Simulation summary

MnS₂ (space group R3̄m, No. 166) was studied in rVV10+SOC, where its total magnetic moment per atom equals 1.0 μB per atom. the (110) In₂AlP₃ surface (space group Cmc2₁, No. 36) (film 11.9 angstroms in thickness) was studied in HSE12s, where its theoretical band-gap energy equals 2.3 eV. Within DFT-LDA, a sheet of Mg3H4Si2O9 (space group P31m) (2 layers) is found to have a cleavage energy Ecl of 1.2 J/m2. Within r²SCAN, TiCo₃ (space group R3̄m, No. 166) (remark: doubtful) is found to have a theoretical band-gap energy of 0.0 eV. Within PET-OMAD-S (machine-learned potential), Pd6InSb (space group I4/mmm) is found to have an E_form of -0.3 eV/atom. Within GGA-PBEsol, a (010) film of Al2Cu (about 8 Å thick ({110} on the underlying cubic axes)) is found to have a work function φ of 4.3 eV. Within HISS, Hf_{Ti} in TiNi₂ZnAl₄ (space group C2/m, No. 12) (1 in every 4 substituted) is found to have a mean density of states in a window of roughly ±0.4 eV centred on EF of 0.293 states/eV per atom. Heᵢ (q = 0) in Ta₂NbMoB₄ (space group Amm2, No. 38) (24-atom cell, chemical potentials of the pure elements) was studied in DFT-LDA (remark: doubtful: it includes the strain energy of another functional's geometry), where its formation energy E_f equals 5.3 eV. Within PBEsol+DMFT, YFeB (space group P4/nmm, No. 129) is found to have a maximum PM-phase persistent d-shell moment of 0.455 Bohr magnetons and an instantaneous d-shell moment (maximum over sites) of 1.765 Bohr magnetons. Within r²SCAN, Ta₂MoZn₂ (space group P4/mbm, No. 127) is found to have a unit-cell parameter a of 6.755 Å, a c of 3.447 Å and an average distance from Zn to its 9 nearest neighbors of 2.624 Å. Within DFT-LDA, Cd substituting for Cu (site 2 of 5) in Co3Ag4Cu5 (space group P3m1) (20% Cd) (remark: doubtful) is found to have a total spin moment per cell of 4.852 Bohr magnetons. A (110)-oriented film of ScAg₈Zn₂ (approximately 8 Å thick, indexed in the unit cell of the ordered structure) was studied in rev-vdW-DF2, where its mean density of states in a window of roughly ±0.2 eV centred on EF equals 0.448 states/eV per atom.